Compound & Space group & Case & Functional & Remark & Specific surface energy [J/m²] \\
\hline
Pt3InGe5 & Imm2 & (101) surface & r2SCAN & - & 0.69 \\
Sr$_{2}$RuTaO$_{6}$ & P2$_{1}$/c, No. 14 & (110) facet & r2SCAN & may be polar & 1.36 \\
Sc$_{3}$Ti$_{4}$WRu$_{4}$Os$_{4}$ & Fm-3m, No. 225 & (110) facet & r2SCAN & - & 2.73 \\
AcRhSi$_{3}$ & Cmmm, No. 65 & (110) facet & r2SCAN & - & 0.98 \\
Pt8Cu & I4/mmm & (100) surface & r2SCAN & - & 1.99 \\
La$_{2}$NS & P6$_{3}$/mmc, No. 194 & (11-28) facet & r2SCAN & - & 0.94 \\
Zr$_{3}$As & P4$_{2}$/n, No. 86 & (211) facet & r2SCAN & - & 1.76 \\
hafnium digermanide & P4/nmm, No. 129 & (112) facet & r2SCAN & - & 0.97 \\
AgAu3Sc4O8 & R-3m & (10-14) surface & PBEsol & - & 1.57 \\
Ca3SiO & Pm-3m & (211) surface & PBEsol & - & 1.04 \\
CaSn(PO$_{4}$)$_{2}$ & C2/m, No. 12 & (001) facet & r2SCAN & - & 0.87 \\
Te$_{2}$SO$_{7}$ & Pmn2$_{1}$, No. 31 & (010) facet & r2SCAN+D4 & - & 0.37 \\
Mg$_{2}$PI & P-3m1, No. 164 & (0001) facet & r2SCAN & - & 0.02 \\
MgTi$_{2}$O$_{4}$ & Cmcm, No. 63 & (001) facet & PBEsol & - & 1.18 \\
AcSi & Cmcm, No. 63 & (021) facet & r2SCAN+rVV10 & - & 0.86 \\
LuPt$_{5}$Si & P4/mmm, No. 123 & (001) facet & r2SCAN & - & 1.91 \\